Computed values

Formula & Method & Remark & Result \\
\hline
cyclo[C(C(C)(CH3))CHCHC(CH3)CHCH]* → cyclo[C(C(C)(CH3))CHCHC(CH2)CHCH]* + H* on Ru(0001) & harmonic transition-state theory on r2SCAN+rVV10//rev-vdW-DF2 & the same calculation in rev-vdW-DF2 missed its lab check on barriers & log10 of the forward rate coefficient in s⁻¹ at 200 °C 8.5; log10 of the forward rate coefficient in s⁻¹ at 300 °C 9.2; log10 of the forward rate coefficient in s⁻¹ at 400 °C 9.7; 300 °C reverse rate constant per site at unit coverages, log10(k/s⁻¹) 5.0 \\
the reaction CH3CH(CH3)O* + N2H4* → CH3CH(CH3)OH* + NH2NH* on N/Ti-terminated TiN(100) & harmonic transition-state theory on optB88-vdW//rev-vdW-DF2 & the same calculation in rev-vdW-DF2 missed its lab check on barriers; a lower minimum lies just before the saddle & log10(k_f/s⁻¹) at 200 °C, per site at unit coverages 7.1; log10(k_f/s⁻¹) at 300 °C, per site at unit coverages 8.3; log10(k_f/s⁻¹) at 400 °C, per site at unit coverages 9.1 \\
*NH2 + *O → *NH + *OH on Mo(321) & harmonic transition-state theory on r2SCAN+rVV10//rev-vdW-DF2 & the same calculation in rev-vdW-DF2 missed its lab check on barriers & log10(k_f/s⁻¹) at 200 °C, per site at unit coverages 1.5; log10(k_f/s⁻¹) at 300 °C, per site at unit coverages 3.5; log10(k_f/s⁻¹) at 400 °C, per site at unit coverages 4.8; 300 °C reverse rate constant per site at unit coverages, log10(k/s⁻¹) 6.2 \\
loss of one Br atom from adsorbed CH3Br to the surface, forming CH3* and Br*, on Al-terminated Al3Ti(110) & harmonic transition-state theory on RPBE//rev-vdW-DF2 & - & log10 of the forward rate coefficient in s⁻¹ at 200 °C 4.7; log10 of the forward rate coefficient in s⁻¹ at 300 °C 6.1; log10 of the forward rate coefficient in s⁻¹ at 400 °C 7.0; 300 °C reverse rate constant per site at unit coverages, log10(k/s⁻¹) -6.0; log10 of the reaction probability per gas-surface collision at 300 °C -9.1 \\
the reaction W((CH3)3CN)2(N(CH3)2)* → W((CH3)3CN)2* + N(CH3)2* on Si-terminated tetragonal WSi2(112) & harmonic transition-state theory on r2SCAN+rVV10//rev-vdW-DF2 & the same calculation in rev-vdW-DF2 missed its lab check on barriers; the barrier may be too low, as DFT didn't follow the whole path & log10 of the forward rate coefficient in s⁻¹ at 200 °C 9.8; log10 of the forward rate coefficient in s⁻¹ at 300 °C 10.5; log10 of the forward rate coefficient in s⁻¹ at 400 °C 11.0; 300 °C reverse rate constant per site at unit coverages, log10(k/s⁻¹) 2.7 \\
HCHO(a) → CH2(a) + O(a) on the Ir(111) facet & harmonic transition-state theory on r2SCAN+rVV10//rev-vdW-DF2 & the same calculation in rev-vdW-DF2 missed its lab check on barriers & log10 of the forward rate coefficient in s⁻¹ at 200 °C 2.9; log10 of the forward rate coefficient in s⁻¹ at 300 °C 4.8; log10 of the forward rate coefficient in s⁻¹ at 400 °C 6.1; 300 °C reverse rate constant per site at unit coverages, log10(k/s⁻¹) 2.0; log10 of the reaction probability per gas-surface collision at 300 °C -1.8 \\
surface decomposition of SiBr2Cl2* to SiBrCl2* + Br* on the Si termination of TiSi2(111) in the C54 phase & harmonic transition-state theory on rev-vdW-DF2 & this method missed its lab check on barriers & log10 of the forward rate coefficient in s⁻¹ at 200 °C 8.5; log10 of the forward rate coefficient in s⁻¹ at 300 °C 9.3; log10 of the forward rate coefficient in s⁻¹ at 400 °C 9.8; 300 °C reverse rate constant per site at unit coverages, log10(k/s⁻¹) 0.2; log10 of the reaction probability per gas-surface collision at 300 °C -4.2 \\
the reaction MoOI* → MoO* + I* on Si-terminated tetragonal MoSi2(112) & harmonic transition-state theory on rev-vdW-DF2 & this method missed its lab check on barriers & log10 of the forward rate coefficient in s⁻¹ at 200 °C 7.4; log10 of the forward rate coefficient in s⁻¹ at 300 °C 8.3; log10 of the forward rate coefficient in s⁻¹ at 400 °C 8.9; 300 °C reverse rate constant per site at unit coverages, log10(k/s⁻¹) 10.7 \\
CHF2(a) → CF2(a) + H(a) on the Rh(111) facet & harmonic transition-state theory on rev-vdW-DF2 & this method missed its lab check on barriers & log10 of the forward rate coefficient in s⁻¹ at 200 °C 9.4; log10 of the forward rate coefficient in s⁻¹ at 300 °C 9.8; log10 of the forward rate coefficient in s⁻¹ at 400 °C 10.2; 300 °C reverse rate constant per site at unit coverages, log10(k/s⁻¹) 6.0 \\